Q: What does DFT-r2SCAN give for a Zn atom (bonded to 4 O; 3.39 Å from the defect) at an O vacancy holding one H (charge +1; as H on metal; the missing O was bonded to 3 In; nearest metals In at 1.9 Å, In at 2.1 Å, In at 2.1 Å, Zn at 3.2 Å and Zn at 3.4 Å) in low-density amorphous InGaZnO4 (4.75 g/cm³) (remark: such values missed their lab check; a learned potential made the glass)?
A: The quadrupole coupling C_Q of ⁶⁷Zn is -5.8 MHz and the field-gradient asymmetry η is 0.59.

Task: estimate the DFT-r2SCAN result for a Zn atom (bonded to 4 O at 1.92 to 2.07 Å) in amorphous indium-zinc oxide (1:3 In:Zn) (defect-free, quenched sample 2) (remark: such values missed their lab check; a learned potential made the glass).
Answer: quadrupole coupling C_Q of ⁶⁷Zn -18.5 MHz and field-gradient asymmetry η 0.34